DFT results

fcc Cu
functional: r2SCAN with spin–orbit coupling
remark: not checked against measurements
ballistic conductance per unit area across the (001) plane: 1.10 ×10¹⁵ S/m²
ballistic conductance per unit area across the (110) plane: 1.17 ×10¹⁵ S/m²
ballistic conductance per unit area across the (111) plane: 1.11 ×10¹⁵ S/m²
orientation-averaged ballistic conductance per unit area: 1.14 ×10¹⁵ S/m²

gas-phase reaction SiH3(SiMe3) → SiH2 + SiHMe3
functional: ωB97M-V
remark: this method missed its lab check; the saddle lies below the separated products
ΔH‡_298K for a single step: 155.2 kJ mol⁻¹
activation Gibbs energy ΔG‡ at 298 K and 1 bar for a single step: 155 kJ mol⁻¹
activation Gibbs energy ΔG‡ at 500 K and 1 bar for a single step: 155 kJ mol⁻¹
activation Gibbs energy ΔG‡ at 700 K and 1 bar for a single step: 156 kJ mol⁻¹
activation entropy ΔS‡ at T = 298 K and p = 1 bar for a single step: 1 J/(mol K)

adsorbed CHOH on Mo(110) (cyclopentadienyl precoverage 2.3 nm⁻²), 1.75 nm² of surface per periodic cell
functional: r2SCAN+rVV10//rev-vdW-DF2
remark: the same calculation in rev-vdW-DF2 missed its lab check on clean surfaces
energy of formation from CH<sub>4</sub>(g), H<sub>2</sub>O(g) and H<sub>2</sub>(g): 1.00 eV

freestanding (001)-oriented Hf<sub>0.5</sub>Zr<sub>0.5</sub>O<sub>2</sub> thin film 6 cation layers thick, cut from the ferroelectric orthorhombic Pca2_1 phase, polar axis c, Hf and Zr in alternate planes, with 2 × (O added as a peroxide) on each face per 26 Å² cell, faces named by its polarization as cut
functional: r2SCAN+rVV10
remark: not checked against measurements; the film left that phase as it relaxed, and what it became depends on the search
mean bond length of oxygen with 3 cation neighbours on the negatively polarised face: 2.06 Å
mean atoms-in-molecules (AIM) charge per O atom bonded to 3 cations at the negative (P−) polar face: -1.29 e
mean bond length of oxygen with 4 cation neighbours on the negatively polarised face: 2.23 Å
mean atoms-in-molecules (AIM) charge per O atom bonded to 4 cations at the negative (P−) polar face: -1.36 e
mean bond length of peroxide O bound to 1 cation (at the polarization's negative face): 2.01 Å
mean Bader charge of peroxide O bound to 1 cation (at the polarization's negative face): -0.51 e

gaseous MgCl(NCO), name: chloro(isocyanato)magnesium
functional: B2GP-PLYP-D3(BJ)//ωB97X-D3(BJ)
remark: not checked against measurements
VIE: 10.94 eV
adiabatic ionization energy: 10.65 eV
E(neutral) − E(anion) with both at the neutral equilibrium geometry: 0.49 eV
adiabatic electron affinity (EA_a): 1.17 eV
vertical detachment energy (VDE) of the anion: 1.98 eV

atomic O adsorbed on α-cristobalite SiO2(101) with 4.9 Cl per nm², coverage 0.61 per nm²
functional: r2SCAN+rVV10
remark: not checked against measurements; at best metastable, as a reacted form is lower in r2SCAN+rVV10; a bond of the surface opens
ΔE<sub>ads</sub> (negative means binding): -0.90 eV
adsorption energy using one-half the total energy of free O<sub>2</sub> as the zero: 1.93 eV

amorphous Al<sub>2</sub>O<sub>3</sub> with 7.2 OH/nm², reaction Mo(CO)6 → Mo(CO)5* + CO at a full inhibitor layer of 1,3-dimethylimidazol-2-ylidene (bound by IMe → IMe*; 0.9 per nm²), 1.11 nm² supercell, gas pressure 10 Pa
functional: transition-state theory on rev-vdW-DF2//r2SCAN+rVV10
remark: not checked against measurements; one patch of a glass that a learned potential made; the slab has a lower form; with estimated vibrations
Arrhenius activation energy for reaction from the adsorbed state (250 °C): 1.08 eV
log10 of the first-order rate constant for reaction of the adsorbed species, in s⁻¹, at 250 °C: 2.2
log10 of the rate constant of the reverse reaction in s⁻¹ at 250 °C: 7.0
log10 of the reaction probability per surface collision at 250 °C: -8.7

amorphous HfO2 with 6.7 OH per nm², tetrakis(dimethylamido)hafnium adsorbed on a full inhibitor layer of trimethoxy(phenyl)silane (bound by SiPh(OMe)3 + H* → SiC8H11O2* + CH4O; 2.5 per nm²), 1.19 nm² cell
functional: transition-state theory on optB88-vdW//r2SCAN+rVV10
remark: not checked against measurements; one patch of a glass that a learned potential made; with estimated vibrations
activation energy of non-dissociative desorption at 250 °C (Arrhenius): 0.98 eV
log10 of the rate constant for non-dissociative desorption in s⁻¹ at 150 °C: 7.4
log10 of the rate constant for non-dissociative desorption in s⁻¹ at 250 °C: 9.6
log10 of the rate constant for non-dissociative desorption in s⁻¹ at 350 °C: 11.1

wurtzite AlN with Ca on 4.17% of the cation sites and Hf on 4.17% of the cation sites, stress-free, one quasi-random Al44Ca2Hf2N48 cell
functional: r2SCAN+rVV10
mean net Bader charge of Al: 2.50 e
mean net Bader charge of Ca: 1.42 e
mean net Bader charge of Hf: 2.34 e
mean net Bader charge of N: -2.45 e

B in place of one Si atom in the top plane of the Si-terminated hexagonal MoSi2(10-11) surface, B relaxes off the site
functional: BEEF-vdW on rescaled rev-vdW-DF2 geometries
remark: the same calculation in rev-vdW-DF2 missed its lab check on pure metals; metastable, as a structure with a displaced host atom lies lower
ΔE<sub>sub</sub> (B from BH<sub>3</sub>(g) − 3/2 H<sub>2</sub>(g), Si to Si(s)): 0.21 eV
energy of the impurity at this site relative to the same kind of site 4.5 Å deep (negative means more stable here): -0.35 eV

interstitial chlorine in amorphous gallium zinc oxide (Ga:Zn = 5:1), at a site where it rests at charge -1 as a chloride ion, with Cl bonded to Ga at 2.38 Å, Ga at 2.44 Å, Zn at 2.82 Å, Fermi level at the conduction band minimum, against ½Cl2
functional: HSE06 (relaxed in HSE06)
remark: a learned potential made the glass; not checked against measurements; one site in one model
E^f (q = -1): -1.35 eV

β-Si3N4(0001) with 6.0 NH2 and 6.0 NH per nm², band of the N-H stretch of weakly hydrogen-bonded NH bonded to two Si (2 modes per cell) at the reacting site before the step N-H* + MoF6 → N-MoF5* + HF, 1.5 nm² cell
functional: r2SCAN+rVV10
remark: such values missed their lab check in r2SCAN+rVV10
intensity-weighted band center in the harmonic approximation: 3393 cm⁻¹
harmonic frequency with H replaced by D: 2479 cm⁻¹

NiSi (Pnma, No. 62), suspended 1.5 nm diameter [100]-oriented nanowire, wire stoichiometry Ni<sub>38</sub>Si<sub>38</sub>, 76 atoms in the 1D unit cell
functional: RPBE on rescaled r2SCAN geometries
remark: not checked against measurements
E − E<sub>bulk</sub> per atom at 0 K: 0.298 eV/atom
effective surface energy γ<sub>eff</sub> at 0 K (excess energy per nominal area): 1.46 J/m²

4H-SiC, Mo<sub>i</sub> migration, path: the lowest for long-range travel within one plane, charge +1
functional: DFT-HSE06
remark: a rival form or path lies close; not checked against measurements
migration volume ΔV<sub>m</sub> = ∂E<sub>m</sub>/∂P: 4.9 Å^3

freestanding ZrO<sub>2</sub> membrane with (101) faces and 5 cation layers, derived from the tetragonal P42/nmc polymorph, O exchanged for NH on both surfaces at 4 per 45 Å² each, indexed to lattice parameters 3.6, 3.6 and 5.2 Å
functional: one-shot HSE06 on r2SCAN+rVV10 orbitals and geometries
remark: not checked against measurements; sensitive to the arrangement of H; the k-mesh can miss a band edge
ionisation energy I (mean of top and bottom faces): 5.71 eV
E<sub>ea</sub> averaged over the two sides: 0.93 eV
calculated band gap (counting any surface states): 4.79 eV

a-InGaZnO<sub>4</sub> (low density, 4.75 g/cc), In atom (bonded to 5 O; 3.66 Å from the defect) at interstitial H (charge +1; as a hydroxyl; nearest metals Ga at 2.6 Å, In at 2.8 Å, Ga at 2.9 Å, Zn at 3.0 Å and Zn at 3.4 Å)
functional: HSE06 on r2SCAN geometries
remark: such values missed their lab check, which had only other elements; a learned potential made the glass
indium-115 quadrupolar coupling C_Q: 250 MHz

(100)-oriented Si<sub>0.5</sub>Ge<sub>0.5</sub> with every surface dimer passivated as Si–OH and Ge–H, on alternate sides of the dimer row, etch step (*Ge)(*GeH)(*Si)Si(OH) + HF(g) + H2O(g) → (*Ge)(*GeH)SiF(OH) + *SiH + H2O(g) (HF breaking the Si-Si back bond, with H2O as the proton's relay), attack on the 2.36 Å bond of Si, initial distances to O, Si, Ge and Ge of 1.66, 2.36, 2.40 and 2.47 Å respectively, 1.22 nm² slab cell
functional: transition-state theory on rev-vdW-DF2//r2SCAN+rVV10
remark: r2SCAN+rVV10 missed its lab check on barriers; one random arrangement of the alloy; other bonds change too
decadic logarithm of the barrier-crossing rate constant in s⁻¹ from the adsorbed state at 25 °C: -9.9
decadic logarithm of the barrier-crossing rate constant in s⁻¹ from the adsorbed state at 250 °C: -0.5
decadic logarithm of the barrier-crossing rate constant in s⁻¹ from the adsorbed state at 600 °C: 4.6

gaseous Rh(EtCp)(CO), name: carbonyl(ethylcyclopentadienyl)rhodium
functional: ωB97M-V//ωB97X-D3(BJ)
remark: not checked against measurements; a ground state's spin is unsure
VIE: 6.78 eV
adiabatic ionization energy: 6.54 eV
E(neutral) − E(anion) with both at the neutral equilibrium geometry: 1.01 eV
adiabatic electron affinity (EA_a): 1.39 eV

Si(100)-(2×1):Cl with one Cl per dimer atom, etch step (*Si)2(*SiCl)SiCl + H2O(g) → (*Si)2SiCl(OH) + *SiHCl (H2O breaking the Si-Si dimer bond), computational cell spanning 1.18 nm² in the surface plane
functional: RPBE//r2SCAN+rVV10
remark: not checked against measurements
adsorption energy ΔE<sub>ads</sub> of the unreacted species (more negative = more strongly bound): 0.46 eV
ΔE (separated reactants → product): 0.63 eV

bare Ru(0001) surface, reaction SiH(NMe2)3 → Si(NMe2)3* + H* (SiH(NMe2)3 = tris(dimethylamino)silane) at a full inhibitor layer of aniline (bound by aniline → C6H6N* + ½ H2; 1.9 per nm²), less one molecule per cell,, cell footprint 1.57 nm²
functional: r2SCAN+rVV10
remark: not checked against measurements
energy of the adsorbed products relative to the separated reactants: -3.12 eV

isolated N⁰–Re⁰ atom pair, lowest-lying state found, central collision (b = 0), energy in the centre-of-mass frame
functional: scalar-relativistic r2SCAN
remark: not checked against measurements; lacks spin-orbit coupling, which matters here
apsis of the collision at 1 eV: 1.302 Å
apsis of the collision at 3 eV: 1.267 Å
apsis of the collision at 10 eV: 1.181 Å
apsis of the collision at 30 eV: 1.044 Å
apsis of the collision at 100 eV: 0.850 Å

Zn/1H-WS<sub>2</sub> free-standing monolayer with two adjacent top-face S monovacancies (one Zn atom), adatom site after deposition from below
functional: r2SCAN+rVV10
net Bader charge of Zn: 0.07 e
Hirshfeld spin moment of Zn: 0.00 μB
total magnetic moment: 0 μB
minimum Zn–S distance: 3.31 Å

reaction Ir(acac)(CO)2(g) + 6 O2(g) → Ir(s) + 7 CO2(g) + 3/2 H2(g) + 2 H2O(g), acac: acetylacetonate
functional: r2SCAN+rVV10//rev-vdW-DF2
remark: this method missed its lab check, putting depositions too far uphill
electronic contribution to the reaction energy: -24.54 eV
Δ<sub>r</sub>G at 200 °C, p<sub>i</sub> = 1 bar for every gas: -26.59 eV
Δ<sub>r</sub>G at 300 °C, p<sub>i</sub> = 1 bar for every gas: -26.98 eV
Δ<sub>r</sub>G at 400 °C, p<sub>i</sub> = 1 bar for every gas: -27.38 eV

amorphous In-Zn oxide (In:Zn = 1:5), Zn atom (bonded to 4 O at 1.91 to 2.14 Å), defect-free, quenched sample 1
functional: HSE06 on r2SCAN geometries
remark: such values missed their lab check; a learned potential made the glass
⁶⁷Zn NQCC (C_Q): 24.5 MHz

magnesium- and titanium-codoped wurtzite GaN, with 8.33% and 8.33% of cation sites occupied, respectively, fully relaxed, single Ga<sub>40</sub>Mg<sub>4</sub>Ti<sub>4</sub>N<sub>48</sub> SQS
functional: DFT-r2SCAN
remark: not checked against measurements
kt2 (electromechanical coupling): 2.3 %

gas-phase reaction Al(N(CH3)2)2Br → AlH(N(CH3)2)Br + CH3NCH2
functional: transition-state theory on PBE0-D3(BJ) with Lindemann falloff
remark: the same calculation in ωB97M-V missed its lab check on main-group rates; the saddle lies below the separated products
log₁₀ of the unimolecular rate constant k<sub>uni</sub> (s⁻¹) at 300 °C in 100 Pa of N<sub>2</sub>: -1.9

PtTe (R-3m), r2SCAN structure
functional: LAK
remark: without dispersion, so weakly bound layers or chains may lie too far apart
ballistic conductance per unit area across the (0001) plane: 0.476 ×10¹⁵ S/m²
ballistic conductance per unit area across the (10-10) plane: 0.673 ×10¹⁵ S/m²
ballistic conductance per unit area across the (11-20) plane: 0.672 ×10¹⁵ S/m²
ballistic conductance per unit area across the (10-11) plane: 0.668 ×10¹⁵ S/m²

bare CoSi2(111), ending in a Si-Co-Si trilayer, surface Co atom (bonded to 7 Si, and to Ti of the adsorbate; 0.6 Å below the adsorbate-free surface's top heavy atom) beside intact adsorbed Ti(NMe2)4, coverage 0.91 per nm²
functional: PBEsol ΔSCF on r2SCAN+rVV10 geometries
remark: its lab check passed, but had no case like this; its calibration, in a metal, may not carry over
Co 2p3/2 core-electron binding energy (CEBE) from E<sub>F</sub> on a scale anchored to one measured line: 778.41 eV

SiI4 adsorbed on Si-terminated Mo5Si3(110)
functional: rev-vdW-DF2
shortest Si-Si bond length at the adsorbate/surface interface: 2.60 Å
nearest-neighbour I_ads–Mo_surf distance: 2.81 Å
longest intra-adsorbate I-Si bond length: 2.80 Å

H-passivated Si(001)-2×1, neutral N atom on Si's site, calculated in a cell of 2.36 square nanometers
functional: HSE06-D3(BJ)//r2SCAN+rVV10
remark: r2SCAN+rVV10 missed its lab check; includes a rearrangement of the surface; the dopant has lost some of that site's bonds
segregation energy from the ninth atomic layer to the second atomic layer (negative if favourable): -0.95 eV

PH<sub>2</sub>* → PH* + H* on Ru/Si-terminated RuSi(110) with the CsCl structure
functional: harmonic transition-state theory on rev-vdW-DF2
remark: this method missed its lab check on barriers
log10(k<sub>f</sub>/s⁻¹) at 200 °C: 5.9
log10(k<sub>f</sub>/s⁻¹) at 300 °C: 7.1
log10(k<sub>f</sub>/s⁻¹) at 400 °C: 8.0
log10 of the reverse rate coefficient in s⁻¹ per surface site at 300 °C, for unit coverages of the reacting species: 8.4

a-In–Ga–Zn–O with cation ratio In:Ga:Zn = 2:3:1, In atom (neighbours O at 2.07, 2.09, 2.10, 2.14 and 2.39 Å; nearest metal Ga at 3.28 Å; 5.76 Å from the defect) at an O vacancy (charge +1; the missing O was bonded to 2 Ga and 1 Zn; nearest metals Ga at 1.8 Å, Zn at 2.1 Å, Ga at 2.2 Å, Zn at 2.8 Å and Ga at 3.2 Å)
functional: LAK on r2SCAN geometries
remark: not checked against measurements; a learned potential made the glass; it may ionize in a larger cell; the isotropic part lacks core polarization; this form is never the stable one in HSE06
isotropic hyperfine constant A<sub>iso</sub> of ¹¹⁵In: 58.5 MHz
principal ¹¹⁵In hyperfine coupling constant of least magnitude: 57.4 MHz
intermediate-magnitude principal value of the ¹¹⁵In hyperfine tensor: 57.7 MHz
strongest principal hyperfine coupling to the indium-115 nucleus: 60.5 MHz